## HgTa₁₈Ge₁₁ (201̄) (C2)
DFT (r2SCAN) results
surface energy: 1.72 J/m²

## Sn₃Pb (P4̄m2)
r²SCAN+rVV10, for its lowest face results
surface energy: 0.61 J/m²
work function: 4.19 eV

## Ta2V3Si3 (Ibam)
DFT (r2SCAN) results
net moment: 0.00 μB per atom

## thallium indium disulfide-III
DFT (r2SCAN) results
bulk modulus: 53 GPa